Computed values

When an O atom (neighbours Ga at 1.80 Å (which has 4 O), Ga at 1.86 Å (4 O), Ga at 2.27 Å (4 O); 2.59 Å from the defect) at an O vacancy (charge 0; the missing O was bonded to 2 In and 1 Ga; nearest metals Ga at 1.4 Å, In at 2.0 Å, In at 2.0 Å, Ga at 3.1 Å and Zn at 3.1 Å) in low-density amorphous InGaZnO4 (4.75 g/cm³) (broadening width 1 eV, energies corrected to reproduce the experimental peak in ZnO) is calculated with r2SCAN with half a core hole (remark: such values missed their lab check; a learned potential made the glass), the onset energy of the oxygen K-edge NEXAFS spectrum at the 0.25 Mb level is 531.56 eV, the O K-edge XAS centroid (528–548 eV) is 538.59 eV, the position of the 1st of 2 absorption peaks at the O K edge is 534.2 eV and the position of the 2nd of 2 oxygen K-edge absorption peaks is 537.5 eV.